crystal & symmetry & system & method & remark & result \\
\hline
double perovskite La₂MgGeO₆ & - & Al atom occupying a Ge lattice site (AlGe), 1 in 4 & optB86b-vdW & doubtful: it includes the strain energy of another functional's geometry & substitution energy E_sub -1.7 eV \\
Ba5Se4Te & Immm & - & vdW-DF & - & theoretical VBM–CBM gap 2.3 eV \\